Simulation summary

crystal	space group	case	method	remark	initial-state F 1s binding-energy shift from the perfect crystal (mean over 3 atoms 2.3 Å from the defect's centre) [eV]	initial-state Ca 2p binding-energy shift from the perfect crystal (mean over 3 atoms 2.9 Å from the defect's centre) [eV]	initial-state F 1s binding-energy shift from the perfect crystal (mean over 3 atoms 2.9 Å from the defect's centre) [eV]	initial-state F 1s binding-energy shift from the perfect crystal (one atom 3.5 Å from the defect's centre) [eV]	initial-state F 1s binding-energy shift from the perfect crystal (mean over 3 atoms 3.6 Å from the defect's centre) [eV]	initial-state F 1s binding-energy shift from the perfect crystal (one atom 4.0 Å from the defect's centre) [eV]
CaF2	Fm-3m	O on F's site next to Y on Ca's site, charge 0	r2SCAN	such values missed their lab check, which had only other elements	0.27	-0.35	0.34	0.16	-0.14	-0.05